The band of the antisymmetric S-O stretch of O bonded to Hf and S (one mode per cell) at the reacting site after the step OH* + MeSO3H → O3SMe* + H2O on hydroxylated m-HfO2(-111) with 2.3 terminal and 2.3 bridging OH groups per nm² (slab model with a cell area of 1.3 nm²) was studied in PBEsol (remark: the product may have lower forms), where its mean length of the stretching bonds equals 1.488 Å.
Within r2SCAN, an In atom (with a share of the trapped electrons; neighbours O at 2.10, 2.13, 2.17 and 2.22 Å; nearest metal Zn at 2.98 Å; 1.97 Å from the defect) at an O vacancy (charge 0; the missing O was bonded to 3 In and 1 Zn; nearest metals In at 2.0 Å, In at 2.2 Å, In at 2.5 Å, Zn at 3.3 Å and In at 3.5 Å) in amorphous In-Zn-O with In:Zn = 5:1 (remark: a learned potential made the glass; it may ionize in a larger cell) is found to have a gain of s electrons in the atom's sphere (relative to the same atom without the defect) of 0.09.
Within PBEsol, a single W adatom on Cu(110) under 3% of biaxial compression (remark: the same calculation in r2SCAN+rVV10 missed its lab check on metal adatoms; the adatom is metastable, as it's lower once it enters or rearranges the surface; the adatom is partly embedded, or the surface buckles under it) is found to have an adsorption energy from the free atom (negative if bound) of -5.317 eV.
Within collision-limit rate theory on r2SCAN-D4//ωB97X-D3(BJ), the reaction of RhClF2 with HF to form RhF3 and HCl in the gas phase (remark: the same calculation in ωB97M-V missed its lab check on rates; no saddle was found, and the real rate may be far lower) is found to have a log10 of an upper bound on the rate constant in cm³ molecule⁻¹ s⁻¹ (100 °C, high-pressure limit) of -20.3, a log10 of an upper bound on the rate constant in cm³ molecule⁻¹ s⁻¹ (200 °C, high-pressure limit) of -17.9, a log10 of an upper bound on the rate constant in cm³ molecule⁻¹ s⁻¹ (300 °C, high-pressure limit) of -16.3 and a log10 of an upper bound on the rate constant in cm³ molecule⁻¹ s⁻¹ (400 °C, high-pressure limit) of -15.2.
tetragonal (P42/nmc) HfO2 with N on 1.56% and H on 1.56% of the anion sites (no external stress, supercell composition Hf32O62NH) was studied in r2SCAN+rVV10, where its volume per cation site equals 32.91 Å³.
bismuth at the [1-10] tilt Σ3 (111) symmetric coincidence-site-lattice grain boundary in BCC Mo (area per solute atom of 0.69 nm²) was studied in RPBE (remark: the same calculation in r2SCAN missed its lab check), where its segregation energy from a substitutional site in bulk Mo (negative if bound) (most stable site) equals -1.64 eV.
Within rev-vdW-DF2//r2SCAN+rVV10, the reaction AlMe2Cl → AlMeCl* + Me* (dissociative adsorption) on clean Si(100) p(2×2) with buckled dimers (computational cell spanning 1.18 nm^2) (remark: not checked against measurements) is found to have an adsorption energy before reaction (negative if bound) of -1.85 eV, a reaction energy (from the separated reactants to the product) of -2.36 eV and a reaction energy (from the separated reactants to the product, at the best site found) of -2.64 eV.
Within r2SCAN+rVV10, a surface O atom (bonded to H and Zn, and to In of the adsorbate; 0.5 Å above the adsorbate-free surface's top heavy atom) beside the adsorbed product of the step O-H* + In(acac)3 → O-In(acac)2* + Hacac on hydroxyl-terminated wurtzite ZnO(0001) with bridging OH at a surface density of 5.6 nm⁻² (adsorbed at a surface density of 0.92 × 10¹⁴ per cm²) (remark: the slab has an unscreened polarization field; the product may have lower forms) is found to have a bond length O-H of 0.96 Å, a bond length O-Zn of 1.99 Å and a bond length O-In (to the adsorbate) of 2.17 Å.
Within r2SCAN+rVV10, hexagonal MoS2 (space group No. 194) (polytype 2H, tensile axis [0001], other σ_ij = 0) is found to have a transverse strain (along [2-1-10], at 1% tensile strain) of 0.0 %, a transverse strain (along [2-1-10], at 2.5% tensile strain) of -0.1 %, a transverse strain (along [2-1-10], at 5% tensile strain) of -0.1 %, a transverse strain (along [2-1-10], at 7.5% tensile strain) of -0.1 %, a transverse strain (along [2-1-10], at 8.8% tensile strain) of -0.1 % and a transverse strain (along [2-1-10], at 10% tensile strain) of -0.1 %.
Within CCSD(T)//ωB97X-D3(BJ), gaseous MnI(CO)3 (name: tricarbonyliodomanganese) (remark: not checked against measurements; a ground state's spin is unsure; spin-contaminated; probably a little low, as the bonds to iodine come out too short) is found to have a vertical electron affinity of 1.89 eV.
The reaction O-H* + InMe3 → O-InMe2* + CH4 (first ligand exchange) on hydroxylated bixbyite Y2O3(111) with 3.1×10¹⁴ cm⁻² bridging OH groups (1.94 nm² simulation cell) was studied in rev-vdW-DF2//r2SCAN+rVV10 (remark: r2SCAN+rVV10 missed its lab check on barriers), where its activation barrier (from the adsorbed state) equals 1.11 eV, its transition-state energy (relative to the separated reactants) equals -0.46 eV and its reverse barrier (from the adsorbed products) equals 1.20 eV.
Within r2SCAN + Boltzmann transport, LiIr3 (space group Imm2) (remark: this method missed its lab check) is found to have a phonon-limited resistivity at 673 K (along a) of 21.6 μΩ cm, a phonon-limited resistivity at 673 K (along b) of 55.4 μΩ cm, a phonon-limited resistivity at 673 K (along c) of 40.7 μΩ cm and a phonon-limited resistivity at 673 K (averaged over directions) of 33.7 μΩ cm.
the elementary step *CH2C → *CHC + *H on tetragonal-phase MoSi2(110) with mixed Mo/Si termination was studied in rev-vdW-DF2 (remark: this method missed its lab check; a much lower path may exist), where its activation barrier from the adsorbed reactant equals 1.60 eV.
Within r2SCAN on HSE06 geometries, P on Ge's site next to P on Si's site in zinc-blende SiGe (space group F-43m) (an ordered alloy, charge +1, spin 1/2, about C3v symmetry, nucleus: Si with 1 P at 2.30 Å and 3 Ge at 2.40 to 2.42 Å, 4.03 Å from the atom with the most spin, mean of 3 alike) is found to have a net spin on the atom (in its Voronoi cell) of 0.016 electrons.
Within r2SCAN on r2SCAN+rVV10 geometries, a free-standing (100) film of 6 cation layers cut from antipolar orthorhombic (Pbca) Hf0.5Zr0.5O2 (indexed on a 10.0 × 5.2 × 5.1 Å cell, Hf and Zr in alternate planes, with 2 × (O added as a peroxide) on each face per 27 Å² cell) (remark: not checked against measurements) is found to have a surface energy (mean of both faces, relative to the crystal and free O2 at 0 K) of 2.2 J/m², an energy relative to the bulk monoclinic (P21/c) phase and free O2 at 0 K of 643.1 meV per cation, an energy of the crystal that it was cut from relative to the bulk monoclinic (P21/c) phase of 40.9 meV per cation and a magnitude of the difference between its faces' vacuum levels of 0.01 eV.
Within ωB97M-V/C-PCM//B3LYP-D4, the Si(CH3)F2-OSiH3 + H2O reaction (aqueous, H3PO4-assisted, Si-O cleavage, low-k OSG cluster model) (with 3 extra explicit water molecules and 1 M etchant, via an associative route) (remark: this method missed its lab check) is found to have a Gibbs energy barrier at 25 °C (largest rise from the reactants or any minimum reached first) of 62.9 kJ/mol and a log10 of the Eyring rate per bond in s⁻¹ (25 °C, 1 mol/L of etchant) of 1.8.